Computed values

[MACE-MPA-0 (machine-learned potential)] PdIr2PtGe2Si2 (Pm, #6): ΔHf = -0.53 eV per atom